DFT results

- MgPb2Sn2Te5 (Imm2, no. 44): MACE-MPA-0 (machine-learned potential) (remark: without LO-TO splitting) highest zone-center phonon 177 cm-1
- CaPAs (P2_1/m, no. 11): GGA-PBEsol lattice constant a 4.477 Å, lattice constant b 3.646 Å, lattice constant c 7.930 Å, density 3.864 g/cm³, mean distance to the nearest neighbour 2.554 Å, mean distance from Ca to its 12 nearest neighbours 3.191 Å
- BeZnSnSiP4 (I-4, no. 82): MGGAC hole mass (harmonic mean over directions) 0.304 m_e
- Y8Si5C (I-4, no. 82), +2.4% (001) biaxial strain, out-of-plane dimension fixed: r²SCAN mean distance to the nearest neighbour 2.764 Å, shortest distance from Y to its first shell of neighbours 2.585 Å, longest distance from Y to its first shell of neighbours 3.670 Å
- Cd4SSe2Te (P-4m2, no. 115): GGA-PBEsol hole mass (harmonic mean over directions) 0.146 m_e, shear modulus (Hill average) 15.58 GPa, Young's modulus (Hill average) 42.49 GPa, elastic constant C11 79.31 GPa, elastic constant C12 32.60 GPa
- Hf3TiCN3 (P3m1): PET-OMat-S (machine-learned potential) formation energy -1.47 eV/atom
- HfZrSi2As2 (P4mm), on the lattice of HfZrGe2As2: GGA-PBEsol Drude plasma energy (mean over directions) 4.877 eV, Drude plasma energy (in the basal plane) 5.683 eV, Drude plasma energy (along c) 2.600 eV, resistivity times mean free path, ρλ (mean over directions) 15.10 10⁻¹⁶ Ω m², resistivity times mean free path, ρλ (in the basal plane) 11.27 10⁻¹⁶ Ω m², resistivity times mean free path, ρλ (along c) 47.06 10⁻¹⁶ Ω m²
- V5RhSi2 (P-4m2, no. 115): MACE-MPA-0 (machine-learned potential) volume 12.9 Å³/atom
- Ba2Al3Sn (Pmm2, no. 25), fixed Ba2Ga3Sn cell: N12 density of states within about 0.2 eV of the Fermi level 0.567 states/eV per atom
- V3NbRu2 (P4/mmm): GGA-PBEsol lowest optical phonon at the zone centre (negative if imaginary) 80.58 cm⁻¹, resistivity from phonons at 300 K (in the basal plane) 40.36 μΩ cm, resistivity from phonons at 300 K (along c) 56.30 μΩ cm, electron-phonon coupling constant λ 0.919, electrons' mean free path at 300 K 3.101 nm
- MgLaAg2 (Fm-3m, no. 225): DFT-LDA density of states within about 0.2 eV of the Fermi level 0.910 states/eV per atom, mean Fermi velocity 4.113 10⁵ m/s
- SrMgAgAl2 (Imm2, no. 44): r²SCAN density of states within about 0.2 eV of the Fermi level 0.469 states/eV per atom, Drude plasma energy (mean over directions) 5.163 eV, resistivity times mean free path, ρλ (mean over directions) 14.36 10⁻¹⁶ Ω m²